Simulation summary

We ran transition-state theory on HSE06-D3(BJ)//r²SCAN+rVV10 on the etch step (*O)SiCl3 + HCl(g) + H2O(g) → *OH + H2O(g) + SiCl4(g) (HCl breaking the last Si-O back bond, with H2O as the proton's relay; once the site has reacted with 2 HCl) on amorphous SiO2 surface with a coverage of 4.1 OH/nm² (at the silicon atom that originally has one 1.61 Å Si-O bond and 2.01, 2.03 and 2.04 Å Si-Cl bonds, losing the 1.61 Å bond, 1.45 nm² per cell) (remark: r2SCAN+rVV10 missed its lab check on barriers; a proton is already shared or passed in the adsorbed state; one patch of a glass that a learned potential made; one site of one small amorphous model; the products lie above the transition state; the surface is metastable, as it has a lower form) and found that its log10 of the rate constant of crossing the barrier in s⁻¹ (from the adsorbed state, 25 °C) is -11.2, its log10 of the rate constant of crossing the barrier in s⁻¹ (from the adsorbed state, 250 °C) is -1.2 and its log10 of the rate constant of crossing the barrier in s⁻¹ (from the adsorbed state, 600 °C) is 4.1.

We ran transition-state theory on ωB97M-V//r²SCAN+rVV10 on the reaction SiHCl(g) + H* → SiH2Cl* (insertion in a surface bond) at a surface Si atom on Si(110):H (surface cell area 1.25 nm²) (remark: not checked against measurements) and found that its log10 of the rate constant of crossing the barrier in s⁻¹ (from the adsorbed state, 800 °C) is 11.3 and its log10 of the rate constant of crossing the barrier in s⁻¹ (from the adsorbed state, 1000 °C) is 11.5.